DFT (PBEsol) run on tetragonal CsKPdBr4 in I-4m2, #119 finished: electron effective mass = 0.95 m_0